Y6HfTiO2 (Pmma), 2 + 2 superlattice
functional: MACE-MPA-0 (machine-learned potential)
formation energy: -1.10 eV per atom

CoIrSi (P4/nmm, no. 129)
functional: r²SCAN
remark: doubtful: a missing or small moment may come from starting with too little spin, or none
formation energy: -0.35 eV per atom

Ag₂AsS₄Sn (P1, no. 1)
functional: r²SCAN
formation energy: -0.20 eV per atom

Cu3Ru3Ir2 (P-3m1), 2 + 2 superlattice
functional: r²SCAN
formation energy: 0.10 eV per atom

Cd₂CoCu₃Mg₂ (P4mm, no. 99), (1,1) superlattice
functional: r²SCAN
formation energy: 0.06 eV per atom

Mo₃Ta (Fm3̄m, no. 225)
functional: RPA@r²SCAN
formation energy: -0.13 eV per atom

CuGePZr (P4/nmm, no. 129)
functional: GGA-PBEsol
formation energy: -0.78 eV per atom

Ag₂MgSnTe₄ (P4̄2m, no. 111)
functional: GGA-PBEsol
formation energy: -0.25 eV per atom